Computed values

Q: What does r2SCAN with the gap of HSE06, with independent particles give for LaTiSbO6 in P312?
A: The film extinction coefficient at 532 nm is 0.00 and the refractive index n of the film at 532 nm is 2.04.

Task: estimate the r2SCAN result for CaSnI<sub>4</sub> in No. 12 (gap: HSE06, wavelength: 248, thickness: 500).
Answer: computed Kane energy E<sub>P</sub> of the lowest direct interband transition 1.46 eV

Q: What does the Bethe-Salpeter equation for an X-ray absorption spectrum (on r2SCAN's bands) give for CaIn<sub>2</sub>F<sub>8</sub> in No. 12 (element: F, site: F1) (remark: at one of F's 3 sites)?
A: The BSE absorption cross-section at the first F K-edge peak is 0.87 Mb.

Q: What does r2SCAN give for CuMg<sub>2</sub>AlSe<sub>4</sub> in No. 121?
A: The shear elastic modulus is 22 GPa and the Young's modulus is 59 GPa.